Calculated properties

| Compound | Symmetry | System | expt. | Theory | Ionization potential [eV] |
|---|---|---|---|---|---|
| InAl₃P₂As₂(010) surface | Cm | 4.0 Å film | - | DFT-HSE06 | 6.20 |
| scheelite hafnium germanate(101) surface | - | 8.8 Å film | - | DFT-r2SCAN | 6.44 |
| tin disulfide (SnS₂) | R3̄m | atomically thin sheet, 2 layers | SnS2 (P-3m1): ionisation energy 6.44 eV (single crystal, 300 K, slight surface contamination, possible band bending, XPS) | rVV10 | 6.87 |
| NbVO5 | P4/nmm | (100) surface, 13.5 Å film | - | DFT-HSE06 | 8.60 |